{"compound": "Pt3Se4S4", "space_group": "R3", "method": "LAK", "remark": "doubtful: it includes the strain energy of another functional's geometry", "enthalpy of mixing ΔH_mix from the R-3 end members Pt3Se8 and Pt3S8 [meV atom⁻¹]": 14.66}